Calculated properties

Compound & System & Method & Remark & Result \\
\hline
(101) face of alpha-cristobalite SiO$_{2}$ carrying 4.9 hydroxyls per square nanometre as single silanols & surface Si atom (bonded to 3 O, and to O of the adsorbate; 1.9 Å below the adsorbate-free surface's top heavy atom) beside reacted COF2 (turned into CHF2O2 (with OH from the slab, on Si)), at a coverage of 0.61/nm² & r2SCAN on r2SCAN+rVV10 geometries & other products may be lower & atoms-in-molecules (AIM) charge on Si in the ground state 3.23 e; net Bader charge of the core-ionized silicon atom, core-hole charge included 3.51 e \\
bare Si(100), with buckled dimers (p(2×2)) & Si atom (bonded to 2 Cl, and to 2 Si of the surface) of intact adsorbed SiCl2, coverage 0.85 per nm² & r2SCAN on r2SCAN+rVV10 geometries & at best metastable, as a reacted form is lower & atoms-in-molecules (AIM) charge on Si in the ground state 1.31 e; net Bader charge of the core-ionized silicon atom, core-hole charge included 0.42 e; number of electrons gained by the adsorbate on core-hole formation from Bader analysis, which overestimates the charge transfer 1.26 \\